Simulation summary

compound & symmetry & case & functional & remark & result \\
\hline
ZnMg3S2Te2 & Pmm2, orthorhombic & - & HSE06 hybrid DFT & - & cell volume per atom 26.9 Å³ per atom \\
BiUTe & P4/nmm, tetragonal & - & PBEsol+SOC & - & N(E) within ~0.4 eV of E_F 1.939 states/eV per atom; highest spin moment of any atom 2.068 Bohr magnetons; maximum absolute m_orb over all atomic sites 2.879 Bohr magnetons \\
Ti6AlSn & P-3m1 & 2 + 2 superlattice & DFT (PBEsol) & - & N(E) within ~0.4 eV of E_F 1.091 states/eV per atom; Voigt–Reuss–Hill shear modulus 30.95 GPa; Young's modulus (Voigt–Reuss–Hill average) 85.73 GPa; ν_VRH 0.385; longitudinal wave velocity of the polycrystalline aggregate 5.562 km s⁻¹; aggregate shear-wave velocity V_S 2.404 km s⁻¹ \\
Ba3SrCa4Si4 & Pm & - & r2SCAN meta-GGA & - & Si–neighbour distance averaged over the 9 closest atoms 3.366 angstrom \\
ZnTi3 & Pm-3m, cubic & - & TM & - & N(E) within ~0.4 eV of E_F 1.197 states/eV per atom \\
Sc2SbS & R-3m, rhombohedral & - & PET-OMat-S (machine-learned potential) & - & ΔH_f -1.36 eV/atom \\
PdTa2 & P4/nmm, tetragonal & - & revTPSS & - & reflectance R at λ = 589 nm 57.94 %; 589 nm refractive index 3.724; extinction coefficient at 589 nm 3.619; 193 nm refractive index 1.338; extinction coefficient at 193 nm 2.774 \\
Cs2MoI3Br3 & P-3m1 & 2 + 2 superlattice & HSE06 hybrid DFT & - & magnetic moment 0.22 μ_B/atom \\
HgZnAg2Pd4 & P4/mmm, tetragonal & 1 + 1 superlattice & HSE12s & doubtful: it relaxed to a cell whose proportions differ from the given one's by over 8% & cell volume per atom 16.2 Å³ per atom \\
MoZrSe4 & Cm, monoclinic & - & GFN1-xTB (tight binding) & - & cell volume per atom 22.0 Å³ per atom \\
SrCdBiH & P4/nmm & - & PBEsol+D3(BJ) & - & cell volume per atom 21.6 Å³ per atom \\
NaRhSe2 & R-3m & - & DFT (PBEsol) & - & ΔH_f -0.69 eV/atom \\
monoclinic Cu2GeS3 & Cc & - & PET-OMat-S+D3(BJ) (machine-learned potential) & - & cell volume per atom 18.0 Å³ per atom \\
Zr2SiGe & P2_1/c, monoclinic & 2 + 2 superlattice & r2SCAN meta-GGA & - & N(E) within ~0.4 eV of E_F 0.287 states/eV per atom \\
ZnY3N & Pm-3m, cubic & - & PET-MAD-S 1.6 (machine-learned potential) & - & ΔH_f -0.92 eV/atom \\
TiFe2Ga & P4/mmm & - & r2SCAN meta-GGA & doubtful: it relaxed to a cell whose proportions differ from the given one's by over 8% & ΔH_f -0.17 eV/atom \\